compound; symmetry; system; theory; remark; result
La3Ni4Ga2; C2/m; -; GGA-PBEsol; -; density of states within about 0.4 eV of the Fermi level 0.785 states/eV per atom
ordered PbSi2.5Ge1.5O9; Pm; -; GGA-PBEsol; -; mean electron effective mass 0.85 electron masses
beta-W; -; substitutional Ni dopant (12-fold site), 1 in 32; HSE; -; density of states within about 0.4 eV of the Fermi level 0.340 states/eV per atom
ZrSnTe4; Cmc21; sheet, 1 layer; r2SCAN+D3(BJ); -; "mean distance to the nearest neighbour 2.829 Å; height between the outermost atoms 7.593 Å; lattice constant a 4.070 Å; lattice constant b 11.43 Å"
Ni5Si (010) surface; Pmmn; 10.9 Å film; r²SCAN; -; "mean distance to the nearest neighbour 2.383 Å; distance between the film's outermost nuclei 9.610 Å; shortest distance between two atoms 2.331 Å"
CeNi4B; P6/mmm; neutral vacant Ni site (6-fold site), 36-atom cell; MS0; doubtful: the result may have an error that comes from the set-up or the analysis; density of states within about 0.4 eV of the Fermi level 1.079 states/eV per atom
ordered AlP0.875As0.125; Amm2; -; GGA-PBEsol; -; "computed widest gap near the Fermi level 1.314 eV; computed gap between filled and empty levels 1.314 eV"
VMo4 (001) surface; C2/m; 10.7 Å film; GGA-PBEsol; -; surface energy 3.47 J/m²